Relaxed structures from a DFT study of C on B's site at the perfect screw dislocation in BN (F-43m)

They can include metastable forms and reference structures, such as a clean host or a free molecule. Learned potentials proposed many of the starting structures, and made any amorphous part.

The defect in the dipole's cell (B287CN288, charge +1), relaxed in r2SCAN:
576
Lattice="13.5706 -12.5353 1.2763 13.1723 12.5353 -1.2763 0 0 10.2107" pbc="T T T"
N 7.883 5.993 -0.605
B 9.374 6.498 -0.479
N 9.372 8.052 -0.456
N 10.877 3.888 -0.354
N 16.783 6.028 -0.357
B 18.263 6.553 -0.432
N 15.315 3.932 -0.274
B 12.35 4.422 -0.312
B 16.781 4.472 -0.328
N 12.343 5.986 -0.336
B 13.817 6.523 -0.311
N 13.81 8.086 -0.285
B 10.851 8.578 -0.34
B 15.281 8.623 -0.278
N 10.844 10.139 -0.253
N 13.875 1.825 -0.156
B 15.325 2.371 -0.193
N 15.263 10.189 -0.199
B 12.304 10.68 -0.17
N 12.478 -0.289 0.03
N 16.88 -0.232 0.025
B 9.507 0.192 0.009
B 25.09 0.23 0.013
B 2.741 0.284 0.024
B 13.916 0.257 -0.018
B 16.927 -1.805 0.191
N 8.153 -0.388 0.244
B 7.049 0.385 0.244
N 2.707 1.851 0.168
N 11.05 -2.401 0.251
B 4.16 2.396 0.251
N 4.161 3.952 0.34
B 19.946 -3.916 0.513
N 19.95 -2.343 0.471
B 8.085 -1.861 0.479
N 7.13 1.863 0.506
B 22.056 2.326 0.46
N 22.007 3.878 0.509
B 5.639 4.472 0.458
B 7.131 6.528 0.604
B 6.576 -3.902 0.765
N 6.573 -2.34 0.814
B 21.432 -1.897 0.795
N 20.498 1.799 0.792
B 8.649 2.329 0.792
N 8.639 3.893 0.763
B 19.006 4.472 0.819
N 10.119 5.974 0.843
N 19.013 6.02 0.795
N 5.088 -4.423 0.864
N 17.53 3.95 0.936
B 10.127 4.411 0.864
B 11.599 6.501 0.919
B 16.036 6.546 0.942
N 11.594 8.063 0.947
N 21.461 -0.34 1.032
C 20.42 0.388 1.031
B 17.524 2.402 1.024
N 13.1 3.908 0.997
B 14.567 4.447 0.992
N 14.562 6.009 0.965
N 16.03 8.108 0.965
B 13.065 8.599 1.003
B 3.55 -1.808 1.083
N 11.661 1.799 1.078
N 16.081 1.853 1.107
B 13.117 2.341 1.078
N 13.05 10.164 1.083
B 14.509 10.706 1.12
N 25.844 -0.287 1.245
N 10.292 -0.321 1.341
N 14.677 -0.26 1.299
N 3.496 -0.236 1.253
N 19.128 -0.179 1.272
B 11.717 0.225 1.264
B 22.904 0.231 1.266
B 0.547 0.257 1.293
B 4.922 0.321 1.333
B 16.115 0.289 1.25
B 14.712 -1.828 1.431
N 11.862 -10.734 1.471
B 13.324 -10.193 1.471
B 13.269 -3.936 1.548
N 13.257 -2.372 1.468
B 10.3 -1.88 1.524
N 4.906 1.877 1.525
N 13.304 -8.628 1.553
B 14.774 -8.089 1.559
N 14.767 -6.526 1.586
B 11.804 -6.034 1.63
B 16.241 -5.991 1.611
N 11.799 -4.476 1.603
N 16.237 -4.424 1.588
B 17.712 -3.901 1.631
N 17.704 -2.316 1.551
B 19.177 -1.825 1.602
N 22.808 1.777 1.591
B 10.334 -8.124 1.684
N 10.321 -6.568 1.706
N 8.839 -2.422 1.7
B 6.367 2.408 1.708
N 19.212 -6.51 1.757
B 8.831 -3.953 1.772
N 6.388 3.944 1.783
B 7.33 -6.003 1.948
N 20.701 -4.447 1.873
B 21.256 4.436 1.877
N 7.883 5.994 1.948
N 7.331 -4.449 1.956
N 19.761 3.934 2.043
B 7.885 4.436 1.952
B 22.197 -3.954 2.052
N 22.196 -2.403 2.116
B 9.373 6.501 2.073
B 18.263 6.554 2.12
N 9.371 8.057 2.094
B 4.336 -3.898 2.2
B 5.787 -1.797 2.249
N 9.427 1.778 2.226
B 19.719 2.412 2.153
N 10.877 3.888 2.198
B 12.35 4.422 2.241
B 16.781 4.472 2.225
N 12.343 5.987 2.217
N 16.782 6.028 2.195
B 13.817 6.523 2.242
B 10.85 8.581 2.211
N 4.317 -2.329 2.28
B 23.671 -1.876 2.298
N 18.278 1.878 2.308
B 10.894 2.317 2.279
N 15.315 3.932 2.279
N 13.81 8.086 2.268
B 15.281 8.623 2.275
N 10.841 10.141 2.296
N 13.875 1.825 2.396
B 15.325 2.37 2.361
N 15.262 10.189 2.354
B 12.302 10.681 2.382
N 1.297 -0.261 2.529
N 23.652 -0.313 2.479
N 5.696 -0.208 2.534
B 13.916 0.257 2.534
B 18.304 0.337 2.514
N 12.478 -0.289 2.582
N 16.887 -0.231 2.568
B 9.506 0.192 2.561
B 25.093 0.231 2.561
B 2.741 0.284 2.576
N 14.074 -10.71 2.707
B 15.531 -10.168 2.743
B 12.504 -1.856 2.721
B 16.928 -1.807 2.748
N 2.707 1.851 2.72
B 11.11 -10.211 2.822
N 15.518 -8.604 2.825
N 14.017 -4.449 2.836
B 15.485 -3.912 2.831
N 11.05 -2.401 2.804
N 15.471 -2.344 2.751
N 8.153 -0.388 2.796
B 7.048 0.385 2.796
B 4.16 2.396 2.804
N 11.079 -8.648 2.903
B 12.558 -8.111 2.861
B 16.987 -8.067 2.88
N 12.548 -6.551 2.885
N 16.985 -6.507 2.91
B 14.023 -6.013 2.862
B 11.054 -3.957 2.89
N 4.16 3.952 2.893
B 9.576 -6.036 3.029
B 18.464 -5.985 2.986
N 9.576 -4.489 3.005
N 18.461 -4.42 2.966
N 19.942 -2.335 3.015
B 8.085 -1.861 3.032
B 22.016 2.343 3.049
B 5.638 4.473 3.011
B 19.947 -3.91 3.068
N 7.13 1.863 3.059
N 22.012 3.893 3.064
N 8.084 -6.548 3.154
B 7.13 6.532 3.156
B 6.576 -3.902 3.317
N 20.499 1.867 3.332
B 8.649 2.33 3.344
N 8.639 3.894 3.315
N 19.012 6.024 3.347
N 5.088 -4.423 3.416
N 6.573 -2.34 3.366
B 21.455 -1.858 3.353
B 10.127 4.412 3.416
B 19.004 4.478 3.376
N 10.118 5.975 3.395
N 13.1 3.908 3.55
N 17.529 3.953 3.489
B 14.567 4.447 3.545
N 14.562 6.01 3.518
B 11.598 6.503 3.471
B 16.036 6.546 3.494
N 11.593 8.065 3.499
N 16.03 8.108 3.517
B 3.55 -1.808 3.636
N 21.523 -0.382 3.56
B 20.42 0.393 3.603
N 11.66 1.799 3.63
B 13.116 2.341 3.63
B 17.521 2.403 3.585
B 13.064 8.6 3.555
N 13.049 10.165 3.635
N 16.078 1.853 3.66
B 14.507 10.706 3.673
N 14.676 -0.26 3.849
N 25.841 -0.287 3.797
N 3.495 -0.236 3.806
N 19.07 -0.2 3.848
B 11.717 0.225 3.816
B 22.876 0.201 3.821
B 0.544 0.257 3.845
B 16.113 0.288 3.804
N 10.291 -0.32 3.894
B 4.922 0.321 3.886
N 11.861 -10.735 4.024
B 13.323 -10.193 4.025
N 13.256 -2.372 4.02
B 14.71 -1.829 3.983
N 13.303 -8.628 4.106
B 14.773 -8.09 4.112
N 14.766 -6.526 4.139
N 16.234 -4.427 4.14
B 13.268 -3.936 4.101
N 17.691 -2.325 4.102
B 10.3 -1.88 4.077
B 19.156 -1.799 4.14
N 4.906 1.877 4.078
B 10.331 -8.121 4.239
B 11.803 -6.033 4.183
B 16.239 -5.992 4.164
N 11.799 -4.475 4.155
B 17.708 -3.9 4.183
N 22.798 1.78 4.152
N 10.322 -6.565 4.259
N 19.212 -6.509 4.31
B 8.831 -3.952 4.324
N 8.839 -2.422 4.253
B 6.366 2.408 4.261
N 6.388 3.944 4.335
N 20.7 -4.443 4.424
B 21.254 4.445 4.432
B 7.33 -6.001 4.501
N 7.331 -4.448 4.508
B 7.884 4.437 4.504
N 7.883 5.995 4.5
B 22.197 -3.95 4.607
N 19.757 3.948 4.601
B 9.373 6.501 4.626
N 9.372 8.054 4.649
N 22.203 -2.414 4.676
B 19.73 2.418 4.684
N 16.782 6.029 4.748
B 18.262 6.556 4.674
B 4.335 -3.898 4.753
N 4.316 -2.328 4.833
B 5.787 -1.796 4.802
N 9.427 1.778 4.779
B 10.894 2.317 4.831
N 10.876 3.889 4.751
N 15.314 3.933 4.831
B 12.35 4.423 4.793
B 16.78 4.474 4.778
N 12.343 5.987 4.769
B 13.816 6.523 4.795
N 13.809 8.087 4.821
B 10.849 8.581 4.765
B 15.281 8.623 4.827
B 23.668 -1.876 4.855
N 13.873 1.825 4.948
N 18.274 1.882 4.858
B 15.323 2.37 4.914
N 10.843 10.14 4.852
N 15.261 10.189 4.906
B 12.301 10.681 4.936
N 23.656 -0.315 5.037
N 1.296 -0.261 5.082
N 12.477 -0.29 5.134
N 5.696 -0.208 5.086
N 16.867 -0.232 5.126
B 9.506 0.193 5.114
B 25.087 0.229 5.116
B 2.74 0.284 5.129
B 13.915 0.257 5.086
B 18.286 0.327 5.051
N 14.073 -10.711 5.26
B 15.53 -10.168 5.296
N 15.465 -2.346 5.303
B 12.503 -1.856 5.273
B 16.919 -1.807 5.298
N 8.153 -0.387 5.349
B 7.048 0.385 5.349
N 2.707 1.851 5.273
B 11.097 -10.214 5.377
N 15.517 -8.604 5.378
B 12.556 -8.112 5.414
B 16.986 -8.067 5.433
N 12.547 -6.551 5.438
B 14.021 -6.014 5.414
N 14.015 -4.45 5.389
B 11.053 -3.956 5.443
B 15.483 -3.914 5.383
N 11.05 -2.401 5.356
B 4.159 2.396 5.356
N 4.16 3.952 5.445
N 11.078 -8.648 5.456
N 16.985 -6.507 5.462
B 18.464 -5.984 5.538
N 18.46 -4.42 5.518
B 9.576 -6.033 5.582
N 9.577 -4.487 5.558
B 19.944 -3.903 5.617
N 19.94 -2.334 5.564
B 8.085 -1.861 5.584
N 7.13 1.863 5.611
B 22.018 2.339 5.593
N 22.011 3.895 5.617
B 5.638 4.473 5.563
N 8.083 -6.542 5.709
B 7.13 6.533 5.708
B 6.576 -3.901 5.87
N 6.573 -2.339 5.918
B 21.451 -1.857 5.9
N 20.497 1.869 5.88
B 8.649 2.33 5.897
N 8.639 3.894 5.868
B 19.004 4.481 5.926
N 10.119 5.974 5.949
N 19.011 6.027 5.902
N 5.087 -4.421 5.969
N 17.528 3.955 6.042
B 10.127 4.412 5.969
B 11.598 6.503 6.025
B 16.035 6.547 6.047
N 21.517 -0.38 6.136
B 20.413 0.393 6.137
B 17.522 2.404 6.13
N 13.1 3.908 6.102
B 14.566 4.448 6.097
N 14.562 6.01 6.071
N 11.593 8.064 6.053
N 16.03 8.108 6.07
B 13.064 8.6 6.108
B 3.55 -1.808 6.189
N 11.66 1.799 6.183
N 16.075 1.854 6.212
B 13.116 2.341 6.183
N 13.048 10.165 6.19
B 14.507 10.706 6.226
N 10.292 -0.32 6.447
N 14.67 -0.26 6.403
N 25.842 -0.287 6.352
N 3.495 -0.236 6.359
N 19.063 -0.203 6.395
B 11.717 0.225 6.369
B 22.874 0.199 6.372
B 0.543 0.256 6.399
B 4.921 0.321 6.438
B 16.106 0.287 6.355
B 14.707 -1.829 6.536
N 11.858 -10.735 6.578
B 13.32 -10.193 6.578
N 13.254 -2.373 6.573
B 10.3 -1.88 6.63
N 4.906 1.877 6.63
N 13.302 -8.628 6.658
B 14.772 -8.09 6.664
N 14.766 -6.527 6.691
B 11.803 -6.033 6.736
B 16.239 -5.992 6.716
N 11.799 -4.475 6.708
N 16.233 -4.427 6.693
B 13.267 -3.936 6.654
B 17.707 -3.899 6.734
N 17.688 -2.325 6.653
B 19.151 -1.794 6.68
N 22.795 1.782 6.708
B 10.33 -8.12 6.791
N 10.322 -6.564 6.811
N 8.839 -2.421 6.806
B 6.366 2.408 6.813
N 19.212 -6.509 6.862
B 8.831 -3.951 6.877
N 6.388 3.944 6.888
N 20.7 -4.443 6.977
B 21.255 4.444 6.981
B 7.329 -5.998 7.055
N 7.331 -4.446 7.061
B 7.884 4.437 7.057
N 7.883 5.994 7.053
B 22.197 -3.951 7.159
N 22.203 -2.415 7.233
B 19.732 2.416 7.223
N 19.757 3.946 7.153
B 9.373 6.5 7.179
B 18.263 6.555 7.227
N 9.372 8.055 7.204
B 4.335 -3.898 7.306
N 9.427 1.778 7.332
N 10.877 3.888 7.304
B 12.35 4.422 7.346
B 16.781 4.474 7.329
N 12.343 5.986 7.322
N 16.782 6.029 7.301
B 13.817 6.523 7.347
B 10.849 8.58 7.319
N 4.316 -2.328 7.386
B 23.666 -1.877 7.408
B 5.787 -1.796 7.355
N 18.273 1.882 7.407
B 10.894 2.317 7.384
N 15.315 3.933 7.384
N 13.81 8.086 7.373
B 15.281 8.623 7.38
N 10.841 10.14 7.408
N 13.873 1.825 7.502
B 15.323 2.371 7.465
N 15.262 10.189 7.459
B 12.3 10.681 7.489
N 1.295 -0.261 7.635
N 23.655 -0.315 7.594
N 5.696 -0.208 7.639
B 13.914 0.257 7.639
B 18.284 0.328 7.59
N 12.477 -0.29 7.688
N 16.866 -0.232 7.677
B 9.507 0.193 7.666
B 25.087 0.228 7.669
B 2.74 0.284 7.682
N 14.072 -10.711 7.813
B 15.529 -10.168 7.848
B 12.503 -1.856 7.827
B 16.918 -1.806 7.847
N 2.707 1.851 7.826
B 11.097 -10.214 7.929
N 15.517 -8.604 7.931
N 14.015 -4.45 7.942
B 15.483 -3.914 7.935
N 11.05 -2.401 7.909
N 15.465 -2.346 7.856
N 8.153 -0.388 7.902
B 7.048 0.385 7.901
B 4.159 2.396 7.909
N 11.078 -8.647 8.009
B 12.556 -8.112 7.967
B 16.986 -8.067 7.986
N 12.547 -6.55 7.991
N 16.985 -6.507 8.015
B 14.021 -6.013 7.967
B 11.054 -3.956 7.996
N 4.16 3.952 7.998
B 9.576 -6.033 8.134
B 18.464 -5.984 8.09
N 9.577 -4.487 8.111
N 18.46 -4.42 8.07
N 19.944 -2.335 8.12
B 8.085 -1.861 8.137
B 22.024 2.337 8.133
B 5.638 4.473 8.116
B 19.945 -3.903 8.168
N 7.13 1.863 8.164
N 22.011 3.893 8.168
N 8.083 -6.542 8.261
B 7.13 6.53 8.261
B 6.576 -3.901 8.423
N 20.497 1.862 8.427
B 8.649 2.33 8.449
N 8.639 3.893 8.42
N 5.087 -4.422 8.523
N 6.573 -2.339 8.472
B 21.449 -1.86 8.451
B 10.127 4.411 8.522
B 19.007 4.474 8.476
N 10.119 5.973 8.501
N 19.013 6.022 8.456
N 17.529 3.953 8.594
B 14.567 4.447 8.65
N 14.562 6.01 8.623
B 11.599 6.501 8.577
B 16.036 6.546 8.6
N 11.594 8.063 8.606
N 16.03 8.108 8.623
B 3.55 -1.808 8.742
N 21.521 -0.386 8.711
B 20.415 0.386 8.671
N 11.661 1.799 8.736
B 13.116 2.341 8.736
B 17.522 2.405 8.675
N 13.1 3.908 8.655
B 13.065 8.599 8.661
N 13.05 10.164 8.742
N 16.078 1.854 8.765
B 14.509 10.706 8.778
N 25.838 -0.287 8.907
N 3.495 -0.236 8.912
N 19.066 -0.204 8.943
B 11.717 0.225 8.922
B 22.877 0.195 8.919
B 16.108 0.289 8.904
N 10.292 -0.32 9
N 14.674 -0.26 8.958
B 0.543 0.256 8.952
B 4.922 0.321 8.991
N 11.859 -10.735 9.131
B 13.321 -10.193 9.13
N 13.256 -2.372 9.127
B 14.71 -1.829 9.089
N 13.303 -8.628 9.211
B 14.773 -8.09 9.217
N 14.766 -6.526 9.244
N 16.234 -4.426 9.246
B 13.268 -3.936 9.207
N 17.691 -2.325 9.206
B 10.3 -1.88 9.183
B 19.147 -1.793 9.224
N 4.906 1.877 9.183
B 10.331 -8.12 9.342
B 11.803 -6.033 9.288
B 16.24 -5.992 9.268
N 11.799 -4.475 9.261
B 17.708 -3.9 9.286
N 22.797 1.782 9.258
N 10.322 -6.565 9.364
N 19.212 -6.509 9.415
B 8.831 -3.952 9.43
N 8.839 -2.422 9.358
B 6.366 2.407 9.366
N 6.388 3.944 9.44
N 20.702 -4.446 9.531
B 21.258 4.435 9.531
B 7.33 -6.001 9.607
N 7.331 -4.448 9.614
B 7.884 4.436 9.61
B 22.197 -3.957 9.714
N 19.763 3.927 9.71
N 22.2 -2.411 9.792
B 19.729 2.397 9.759
B 4.336 -3.898 9.858
N 4.317 -2.328 9.939
B 5.787 -1.797 9.907
N 9.427 1.778 9.884
B 10.894 2.317 9.937
B 23.668 -1.881 9.965
N 18.278 1.879 9.957
B 18.286 0.34 10.121
N 1.297 -0.261 10.187
N 23.643 -0.312 10.155
N 5.696 -0.208 10.191
N 14.073 -10.71 10.365
B 15.53 -10.168 10.401
N 15.471 -2.344 10.41
B 12.504 -1.856 10.38
B 11.104 -10.213 10.478
N 15.518 -8.604 10.483
B 12.557 -8.112 10.519
B 16.987 -8.067 10.538
N 12.548 -6.55 10.544
B 14.023 -6.013 10.52
N 14.017 -4.449 10.494
B 11.054 -3.957 10.548
B 15.486 -3.912 10.488
N 11.079 -8.648 10.561
N 16.985 -6.507 10.568
B 18.464 -5.985 10.644
N 18.462 -4.42 10.624
B 9.576 -6.036 10.686
N 9.576 -4.489 10.664
N 8.084 -6.548 10.814
